compound; space group; method; V/N [Å^3/atom]
NbVNi6; Pmm2; MACE-MPA-0 (machine-learned potential); 12